Compound  Case  Functional  Remark  d(C–F) of the new bond in the product [Å]
diamond(111) with every top-layer C capped by a single F  etch step (*C)3CF + F(g) → (*C)2CF2 + *C• (F• breaking the C-C back bond), periodic surface cell, 0.88 nm² in area  r2SCAN+rVV10  its electronic state is in doubt  1.35